First-principles data

According to transition-state theory on RPBE//r²SCAN+rVV10, the etch step *SbH + HBr(g) → Br (on 1 Ga) + *SbH-H (HBr splitting its H-Br bond; once the site has reacted with 1 HBr) on pristine GaSb(110) (1.58 nm² slab model) (remark: not checked against measurements; a barrierless path may exist) has a decadic logarithm of the barrier-crossing frequency per vacant site in s⁻¹ from the gas at 1 Torr and 250 °C of -0.8, a decadic logarithm of the barrier-crossing frequency per vacant site in s⁻¹ from the gas at 1 Torr and 600 °C of 0.8, a base-10 logarithm of the first-order rate constant in s⁻¹ for reaction of the adsorbed reactant at 25 °C of 3.6 and a base-10 logarithm of the first-order rate constant in s⁻¹ for reaction of the adsorbed reactant at 250 °C of 7.7. According to HSE06-D3(BJ)//r²SCAN+rVV10, the etch step (*Si)2(*SiF)SnF + F2(g) → (*Si)(*SiF)SnF2 + *SiF (F2 breaking the Sn-Si back bond; Sn in place of the reacting Si atom) on Si(100)-(2×1), with one F on each dimer atom (1.18 nm² cell) (remark: not checked against measurements) has a ΔE (separated reactants → product) of -6.10 eV. According to rev-vdW-DF2, adsorbed N on the (0001) surface of ferromagnetic Co (adsorbate density 10.5 N nm⁻² (5/cell), lowest-energy position of the weakest-bound atom, remaining adsorbates on the surface) has a lowest of the three vibrational frequencies of N (host atoms fixed) of 483 cm⁻¹, a N vib. freq. (fixed host, 2nd highest of 3 modes) of 572 cm⁻¹ and a wavenumber ν̃ of the highest of three localised nitrogen vibrations in a static lattice of 598 cm⁻¹. At the HISS level, a Ge dangling bond (backed by two Ge and one O) near the interface of GeO2 on Ge(001) (0.9 Å into the Ge from interface 1, total charge 0, reaction: Ge-F + H2O → Ge-OH + HF) (remark: one path at one site in one model; not checked against measurements) shows an energy of reaction (final minus initial state) of 0.13 eV. According to r²SCAN, Ni interstitial in a-ZrSiO4 (defect charge +2, ensemble average over cells) (remark: a learned potential made the glass) has a Bader net charge qB of Ni at the initial site of the migration path of 1.31 e, an initial-state total magnetic moment for migration of 2 μ_B, a distance from Ni to its nearest atom at the start of migration of 1.89 Å and a strain energy of the glass in the initial state of migration of 2.25 eV. At the CCSD(T)//ωB97X-D3(BJ) level, gaseous WF4(OH) (name: tetrafluoro(hydroxo)tungsten) (remark: not checked against measurements) shows an IE_v of 9.22 eV, an adiabatic IE of 8.59 eV and a vertical electron affinity of 1.34 eV. At the r²SCAN ΔSCF on r²SCAN+rVV10 geometries level, a C atom (bonded to H, 2 C and Hf; one of 5 alike) of intact adsorbed HfCp(NMe2)3 on bare Pnma-NiSi(010) (shortest cell edge along b) (adsorbate coverage of 0.44 per nm²) (remark: not checked against measurements; the thin slab distorts; the surface is metastable, as it has a lower form) shows an initial-state part of the C 1s shift (relative to C bonded to H, 2 C and Hf in gaseous HfCp(NMe2)3, after adding the adsorbate-free surface's work function) of 1.65 eV. According to r²SCAN, the recoil ejection of TiCl from the surface of chlorinated rutile TiO2(110), with 2.6 terminal Cl and 2.6 bridging Cl per nm² (kick along the outward normal to the group TiCl as a whole, which has 5 Ti-O bonds to the surface and whose Ti lies 2.21 Å below the highest atom, 1.15 nm² cell at 0 K) (remark: not checked against measurements) has a neutral TiCl removal energy at frozen geometry of 16.45 eV. At the LDA level, perovskite CaTiO3 with 2 Nd for Ca and 1 Ca vacancy in 8 formula units (lowest arrangement found, stress-free, space group Pmm2, pseudocubic axes a ≤ b ≤ c) (remark: not checked against measurements; the perovskite cell's tilts and polarity may come from its cation order; includes local shifts around the defects) shows an average Ti polar off-centering along a of 0.000 Å, a mean Ti polar displacement along the b axis of 0.000 Å and a mean polar displacement Δ_Ti along c of 0.126 Å. According to DD-r²SCAN, Os on In's site in zinc-blende InP in F-43m (net spin 0 μB at charge +1 and 1 μB at charge 0) (remark: such values missed their lab check) has a photon energy of vertical emission on electron capture at charge +1, if radiative of 0.28 eV, a vertical photoionisation energy for electron release from charge state 0 of 0.62 eV, a vertical emission energy for radiative capture of a hole by the defect in charge state 0 of 0.86 eV and an E_opt (vertical), hole photoionization to the valence band from charge +1 of 1.20 eV. According to r²SCAN+rVV10, the band of the bend of OH bonded to Ga (one mode per cell) at the reacting site after the step O-SiH3* + H2O → O-SiH2(OH)* + H2 (earlier: SiH3(NiPr2) binds at O-H and loses NiPr2 as HNiPr2) on amorphous InGaZnO4 with 6.9 OH per nm² (1.2 nm² cell) (remark: such values missed their lab check in r2SCAN+rVV10; one small patch, and a learned potential made the glass; the product may have lower forms) has an ω_harm of 836 cm⁻¹. At the PBEsol at r²SCAN's lattice level, a substitutional C impurity at the O site neighboring a substitutional Mg impurity at the Hf site in ferroelectric orthorhombic hafnium oxide (charge +1, at a 3-fold site of O, C1 symmetry, local vibrational mode: the 2nd highest of 2, an asymmetric O-C-O stretch) (remark: its lab check passed, but had no case like this) shows a harmonic vibrational wavenumber of 923 cm⁻¹. At the r²SCAN molecular dynamics level, the recoil ejection of Ru from the surface of bare Ru(10-10) (kick 50° from the outward normal at a random open azimuth to the Ru atom, which has 8 Ru-Ru bonds to the surface and is outermost, 0.92 nm² cell at 0 K, one trajectory after a recoil of 17.2 eV) shows a maximum attractive force on the departing Ru atom of 3.07 eV/Å, a displacement of Ru along the outward surface normal at the maximum restoring force of 2.02 Å, a trajectory angle to the surface normal upon detachment of the ruthenium of 80 degrees, an E_kin,∥(Ru) on clearing the surface of 8.54 eV, a substrate kinetic energy as the ruthenium atom escapes from the surface of 0.52 eV and a maximum displacement magnitude among slab atoms when the Ru recoil has just cleared the surface of 0.15 Å. At the RPBE on rescaled rev-vdW-DF2 geometries level, Ta in place of one N atom 4.3 Å below the TiN(100) surface (Ta relaxes off the site) (remark: the same calculation in rev-vdW-DF2 missed its lab check on pure metals) shows a substitution energy of Ta for N, Ta from solid Ta, N returned to gaseous NH3 minus 3/2 H2 of 10.46 eV. According to r²SCAN, an O atom (bonded to 4 In; 3.40 Å from the defect) at an O vacancy with one H 2.3 Å away (charge -1; as H on metal; the missing O was bonded to 3 In and 1 Ga; the metals nearest to the vacant site are Ga at 1.8 Å, In at 2.1 Å, In at 2.3 Å, In at 2.7 Å and Zn at 3.0 Å) in amorphous In-Ga-Zn-O (In:Ga:Zn = 3:1:2) (remark: such values missed their lab check; a learned potential made the glass; the structure isn't a minimum in HSE06; it may ionize in a larger cell; metals trap two of the electrons, and in HSE06 such forms are almost never as stable as charge +1) has a nuclear quadrupole coupling constant C_Q of ¹⁷O of 3.39 MHz and a quadrupolar asymmetry of 0.59. According to HSE, Te on P's site next to a vacancy of P in zinc-blende GaP in F-43m (in its lowest form at each charge) (remark: not checked against measurements) has an E(+2/0) - E_VBM of 0.83 eV, a rate of change with pressure of ET − EV for the (+2/0) level of -53 meV/GPa and a linear pressure coefficient of E_CBM − ε(+2/0) of 33 meV/GPa.